{"formula": "Sn2Si3Ge5", "sg": "Imm2", "case": "-1% biaxial strain in the (001) plane", "xc": "PBE", "strain energy per atom [meV/atom]": 1.891, "mean in-plane stress (negative in compression) [GPa]": -1.159}
{"formula": "CdSiMoO6", "sg": "P312", "case": "+2.4% uniaxial strain along [1-100]", "xc": "PBEsol", "strain energy per atom [meV/atom]": 3.692, "uniaxial stress (+ tensile, − compressive) [GPa]": 4.529}
{"formula": "TiO2", "sg": "Pnma", "case": "-1.5% biaxial strain in the (001) plane", "xc": "Buckingham (force field)", "remark": "doubtful: it relaxed to a cell whose proportions differ from the given one's by over 8%", "strain energy per atom [meV/atom]": 0.937, "mean in-plane stress (negative in compression) [GPa]": -0.676}
{"formula": "In2AsN", "sg": "P-4m2", "case": "-1% biaxial strain in the (001) plane", "xc": "PET-MAD-S 1.6 (machine-learned potential)", "strain energy per atom [meV/atom]": 1.400, "mean in-plane stress (negative in compression) [GPa]": -1.053}
{"formula": "GeSi3O8", "sg": "C2/m", "case": "+1% uniaxial strain along [001]", "xc": "SevenNet-l3i5 (machine-learned potential)", "strain energy per atom [meV/atom]": 0.692, "uniaxial stress (+ tensile, − compressive) [GPa]": 2.648}
{"formula": "ScHfFe4", "sg": "F-43m", "case": "+3% biaxial strain in the (110) plane", "xc": "PET-OMat-S (machine-learned potential)", "strain energy per atom [meV/atom]": 18.66, "mean in-plane stress (negative in compression) [GPa]": 7.074}
{"formula": "Ga4Sb3As", "sg": "P-43m", "case": "+2% uniaxial strain along [001], other dimensions held", "xc": "SevenNet-l3i5 (machine-learned potential)", "strain energy per atom [meV/atom]": 1.968, "uniaxial stress (+ tensile, − compressive) [GPa]": 1.111}
{"formula": "GeSi5", "sg": "P3m1", "case": "+2.25% biaxial strain in the (0001) plane", "xc": "PET-OMat-S (machine-learned potential)", "strain energy per atom [meV/atom]": 12.60, "mean in-plane stress (negative in compression) [GPa]": 4.106}
{"formula": "beta-silicon nitride", "case": "+0.75% biaxial strain in the (0001) plane", "xc": "PET-MAD-S 1.6 (machine-learned potential)", "strain energy per atom [meV/atom]": 1.944, "mean in-plane stress (negative in compression) [GPa]": 3.978}
{"formula": "Ba2BiTaO6", "sg": "R-3", "case": "-1% biaxial strain in the (0001) plane", "xc": "PET-MAD-S 1.6 (machine-learned potential)", "strain energy per atom [meV/atom]": 2.319, "mean in-plane stress (negative in compression) [GPa]": -2.335}
{"formula": "MgZnO2", "sg": "P3m1", "case": "-3% biaxial strain in the (0001) plane", "xc": "rigid-ion Morse (force field)", "strain energy per atom [meV/atom]": 11.89, "mean in-plane stress (negative in compression) [GPa]": -5.675}
{"formula": "Zn3STe2", "sg": "C222", "case": "+2.4% biaxial strain in the (001) plane, other dimensions held", "xc": "Stillinger-Weber (force field)", "strain energy per atom [meV/atom]": 14.86, "mean in-plane stress (negative in compression) [GPa]": 3.619}
{"formula": "HfSSe", "sg": "P3m1", "case": "+1.5% uniaxial strain along [1-100]", "xc": "LDA", "strain energy per atom [meV/atom]": 1.691, "uniaxial stress (+ tensile, − compressive) [GPa]": 1.940}
{"formula": "WMoS2Se2", "sg": "P-6m2", "case": "+0.5% biaxial strain in the (0001) plane", "xc": "PBE+D3(BJ)", "strain energy per atom [meV/atom]": 0.655, "mean in-plane stress (negative in compression) [GPa]": 1.278}
{"formula": "hcp Ag", "sg": "P63/mmc", "case": "+2.4% biaxial strain in the (10-10) plane", "xc": "r²SCAN", "remark": "doubtful", "strain energy per atom [meV/atom]": 9.185}
{"formula": "FeCoB2", "sg": "I-4m2", "case": "+0.5% uniaxial strain along [100]", "xc": "PET-OMat-S (machine-learned potential)", "strain energy per atom [meV/atom]": 0.164, "uniaxial stress (+ tensile, − compressive) [GPa]": 1.346}
{"formula": "IrNiGe2", "sg": "Pmn21", "case": "+2% biaxial strain in the (001) plane", "xc": "PET-OMat-S (machine-learned potential)", "strain energy per atom [meV/atom]": 8.220, "mean in-plane stress (negative in compression) [GPa]": 4.164}
{"formula": "InAlN2", "sg": "P3m1", "case": "-3% uniaxial strain along [0001]", "xc": "MACE-MPA-0 (machine-learned potential)", "strain energy per atom [meV/atom]": 8.950, "uniaxial stress (+ tensile, − compressive) [GPa]": -6.852}
{"formula": "CdSn3O4", "case": "two-dimensional crystal, +2% uniaxial strain in its plane, at right angles to a shortest lattice vector, other dimensions held", "xc": "LDA", "strain energy per atom [meV/atom]": 3.130, "uniaxial stress (tension positive) [N/m]": 1.269}
{"formula": "Fe5Co2Pd2Ni", "sg": "Amm2", "case": "-1% uniaxial strain along [100]", "xc": "EAM (force field)", "remark": "doubtful: it relaxed to a cell whose proportions differ from the given one's by over 8%", "strain energy per atom [meV/atom]": 0.224, "uniaxial stress (+ tensile, − compressive) [GPa]": -0.597}
{"formula": "In3P2As", "sg": "Cm", "case": "-3% biaxial strain in the (001) plane", "xc": "PBE", "strain energy per atom [meV/atom]": 18.34, "mean in-plane stress (negative in compression) [GPa]": -3.602}
{"formula": "Ta3NiSi4", "sg": "Pm", "case": "-3% biaxial strain in the (001) plane", "xc": "RPBE", "strain energy per atom [meV/atom]": 14.16, "mean in-plane stress (negative in compression) [GPa]": -5.779}
{"formula": "WMoS2Te2", "sg": "P-6m2", "case": "+1% uniaxial strain along [0001], other dimensions held", "xc": "PET-OMAD-S+D3(BJ) (machine-learned potential)", "strain energy per atom [meV/atom]": 0.644, "uniaxial stress (+ tensile, − compressive) [GPa]": 0.990}
{"formula": "tetragonal perovskite SrTaNO2", "case": "+4.5% biaxial strain in the (100) plane", "xc": "PET-OMat-S (machine-learned potential)", "strain energy per atom [meV/atom]": 59.40, "mean in-plane stress (negative in compression) [GPa]": 14.71}
{"formula": "Ta3WC2N2", "sg": "Cm", "case": "-1.2% biaxial strain in the (100) plane", "xc": "PET-OMAD-S (machine-learned potential)", "strain energy per atom [meV/atom]": 6.406, "mean in-plane stress (negative in compression) [GPa]": -8.280}
{"formula": "Fe3Co2Ni7", "sg": "P-4m2", "case": "+1.2% biaxial strain in the (001) plane", "xc": "MEAM (force field)", "strain energy per atom [meV/atom]": 2.655, "mean in-plane stress (negative in compression) [GPa]": 3.076}
{"formula": "Ba2InSbSe5", "sg": "Cmc21", "case": "-3% biaxial strain in the (001) plane", "xc": "CHGNet 0.3.0 (machine-learned potential)", "strain energy per atom [meV/atom]": 3.693, "mean in-plane stress (negative in compression) [GPa]": -0.629}
{"formula": "SrCaCo2O5", "sg": "Pmmm", "case": "-2.4% biaxial strain in the (001) plane, other dimensions held", "xc": "MACE-MPA-0 (machine-learned potential)", "strain energy per atom [meV/atom]": 12.30, "mean in-plane stress (negative in compression) [GPa]": -6.968}
{"formula": "Eu2MgO3", "sg": "Immm", "case": "-0.8% biaxial strain in the (010) plane", "xc": "MACE-MPA-0 (machine-learned potential)", "strain energy per atom [meV/atom]": 1.285, "mean in-plane stress (negative in compression) [GPa]": -1.845}
{"formula": "HfTi2Nb3N6", "sg": "C2/m", "case": "-1% uniaxial strain along [001]", "xc": "SevenNet-0 (machine-learned potential)", "strain energy per atom [meV/atom]": 0.659, "uniaxial stress (+ tensile, − compressive) [GPa]": -1.871}
{"formula": "CdHgSe2", "sg": "P3m1", "case": "-4.5% biaxial strain in the (11-20) plane", "xc": "PET-MAD-S 1.6 (machine-learned potential)", "strain energy per atom [meV/atom]": 20.50, "mean in-plane stress (negative in compression) [GPa]": -2.255}
{"formula": "Fe2Co3Pt3", "sg": "P4mm", "case": "+0.5% uniaxial strain along [100]", "xc": "EAM (force field)", "strain energy per atom [meV/atom]": 0.100, "uniaxial stress (+ tensile, − compressive) [GPa]": 0.522}